| Crystal | Space group | Case | Functional | Remark | Result |
|---|---|---|---|---|---|
| BaCo4B4 | P42/n | - | r2SCAN + SOC | - | magnetocrystalline anisotropy energy per unit volume 0.098 MJ/m³; MAE 0.015 meV per magnetic atom; anisotropy field 1.0 T; dimensionless magnetic hardness (κ) 1.47; theoretical maximum energy product 11 kJ/m³ |
| Sr2CoPdAs4 | Amm2 | - | r2SCAN | The state that began with all its spins parallel has moments of quite other sizes, and lies 40 meV per spin above this order in r2SCAN, which is far more than in the model. So its spins don't follow the model, and none of these values can be relied on | Curie–Weiss temperature 5.9 K |
| theta-Al2O3 | C2/m | Si on Al's site next to a vacancy of O | HSE06 | - | binding energy (positive if bound) for Fermi energy at mid-gap 0.35 eV; binding energy (positive if bound) for neutral pair from neutral constituents 1.16 eV |
| α-SrGeO3 | - | holes | HSE06 + SOC | - | peak τ-scaled power factor σS²/τ at 600 K 12 ×10¹⁰ W/(m K² s); peak τ-scaled power factor σS²/τ at 900 K 12 ×10¹⁰ W/(m K² s) |